Calculated properties

- YZn₃Ru₂ intermetallic (space group Cmmm): HSE06 hybrid DFT ΔE_f -0.24 eV atom⁻¹
- calcium rhodium phosphide (CaRhP) (space group P-6m2): HSE06 hybrid DFT (remark: doubtful: it includes the strain energy of another functional's geometry) ΔE_f -1.06 eV atom⁻¹